DFT results

## Zn3Sb2 in C2/m, #12, +2.4% biaxial strain in the (010) plane
PBEsol results
V/N: 25.2 Å³ per atom

## Na4TeO5 in I4, +0.5% biaxial strain in the (110) plane
TPSSh results
calculated Eg: 2.99 eV

## Y2AsBi in P4/mmm, #123
BLYP results
C33: 134.7 GPa
C44: 31.00 GPa
Poisson's ratio from the Hill-averaged bulk and shear moduli: 0.230
longitudinal acoustic velocity (polycrystalline average): 4.172 km/s
polycrystalline shear wave velocity: 2.471 km/s
Debye temperature from elastic wave velocities: 263.2 K

## ordered Ta0.5Nb0.5C in P-3m1, #164
r²SCAN results
D_calc: 9.416 g/cc
mean nearest-neighbour distance: 2.140 angstrom
unit cell dimension a: 3.706 angstrom
unit-cell parameter c: 8.835 angstrom
average nearest-neighbor distance at the 4-coordinate C site: 2.154 angstrom

## Cr3AgSe8 in C2/m, #12
PBEsol results
magnetization M: 0.28 Bohr magnetons per atom

## Sr2OsBiO6 in R-3, #148, on the lattice of Ba2OsBiO6
HSE06 results
magnetization M: 0.30 Bohr magnetons per atom

## HfTi3Si2C6 in P3m1
r²SCAN results
V/N: 12.6 Å³ per atom

## Ni2Cu3 in Immm, #71, +2% biaxial strain in the (100) plane, other dimensions held
HSE06 results
magnetization M: 0.35 Bohr magnetons per atom

## Au2PBi in I-42d
LDA results
average DOS within approximately ±0.2 eV of the Fermi level: 0.498 states/eV per atom

## Pb2O3 in P21/c
HSE06 results
unit cell dimension a: 7.610 angstrom
length of lattice vector b: 5.653 angstrom
unit-cell parameter c: 7.875 angstrom
D_calc: 9.844 g/cc
mean nearest-neighbour distance: 2.168 angstrom
interaxial angle β in the conventional cell: 112.9 degrees
experimental value: density 10.05 g/cm³ (298 K)

## Cr8Pt in I4/mmm, #139, on the lattice of V8Pt
SevenNet-l3i5 (machine-learned potential) results
bulk modulus B0: 116 GPa

## MnTiCl6 in R-3, #148
PBEsol results
bulk modulus B0: 27 GPa